Simulation summary

[GGA-PBEsol] Heusler SnMnNi₂, Sb substituting for Sn (Sb_Sn), x_Sb = 25%: density of states within about 0.4 eV of the Fermi level = 0.627 states/eV per atom, spin polarisation near the Fermi level = -24.84 %, net spin moment of the cell = 15.68 μB, largest spin moment on one atom = 3.483 μB
[r2SCAN meta-GGA] C15 Al₂Y, Lu substituting for Y (Lu_Y), 1/8 substitution (remark: doubtful): density of states within about 0.4 eV of the Fermi level = 0.452 states/eV per atom
[GGA-PBEsol] Al₂Ga₄In₆As₉N₃ (space group P3m1): density of states within about 0.4 eV of the Fermi level = 0.105 states/eV per atom
[r2SCAN meta-GGA] cubic Laves phase Co₂Ta: density of states within about 0.4 eV of the Fermi level = 1.003 states/eV per atom, spin polarisation near the Fermi level = 2.85 %, largest spin moment on one atom = 1.438 μB
[GGA-PBEsol] TiTa₂NbO₈ (space group P1̄): density of states within about 0.4 eV of the Fermi level = 0.507 states/eV per atom, spin polarisation near the Fermi level = 3.10 %, largest spin moment on one atom = 0.090 μB
[TPSS] MoW₂NbS₈ (space group P3m1) (remark: doubtful): density of states within about 0.4 eV of the Fermi level = 0.187 states/eV per atom
[GGA-PBEsol] CoTa3S6 (space group P6322): density of states within about 0.4 eV of the Fermi level = 0.484 states/eV per atom
[WC] ordered W₀.₅Mo₀.₅Te₂, isolated sheet: density of states within about 0.4 eV of the Fermi level = 0.251 states/eV per atom
[GGA-PBE] Hf2Ta3C5 (space group C2/m), neutral C vacancy (next to 3 Hf and 3 Ta), 30-atom cell: density of states within about 0.4 eV of the Fermi level = 0.269 states/eV per atom
[GGA-PBEsol] Ta₂Si₃C₅ (space group R3m): density of states within about 0.4 eV of the Fermi level = 0.304 states/eV per atom
[r2SCAN meta-GGA] OsTiP (space group P31m): density of states within about 0.4 eV of the Fermi level = 0.554 states/eV per atom
[DFT-LDA] SnSb₂Se₂Te₂ (space group R3̄m), Bi substituting for Sn (Bi_Sn), 1/4 substitution: density of states within about 0.4 eV of the Fermi level = 0.438 states/eV per atom
[DFT-LDA] hexagonal ReB₂, neutral Re monovacancy (V_Re), 24-atom supercell: density of states within about 0.4 eV of the Fermi level = 0.361 states/eV per atom
[revPBE] Ni₃PtSi₈ (space group P4/mmm): density of states within about 0.4 eV of the Fermi level = 0.296 states/eV per atom
[optB88-vdW] Ta₄CN (space group P3̄m1): density of states within about 0.4 eV of the Fermi level = 0.360 states/eV per atom
[GGA-PBEsol] Ti₂HfN₃ (space group I4/mmm), neutral Ti monovacancy (V_Ti), 30-atom supercell: density of states within about 0.4 eV of the Fermi level = 0.291 states/eV per atom